Ca2CdO3 [Immm]
functional: r²SCAN shifted to the HSE06 gap
refractive index na at 589 nm: 2.00
refractive index at 589 nm for light polarized along b: 2.01
refractive index along the c axis at 589 nm: 1.99

Ag2CdP2S6 [C2/c]
functional: r²SCAN+rVV10 shifted to the HSE06 gap
n(589 nm, E ⊥ ab): 2.41
refractive index na at 589 nm: 2.73
refractive index at 589 nm for light polarized along b: 2.74

BaGeSe3 [P2_1/c]
functional: r²SCAN+rVV10 shifted to the HSE06 gap
refractive index n at 589 nm for polarisation normal to (100): 2.61
refractive index at 589 nm for light polarized along b: 2.62
refractive index along the c axis at 589 nm: 2.98

AgZn2Cl5 [Cmcm]
functional: r²SCAN+rVV10 shifted to the HSE06 gap
refractive index na at 589 nm: 1.76
refractive index at 589 nm for light polarized along b: 1.81
refractive index along the c axis at 589 nm: 1.79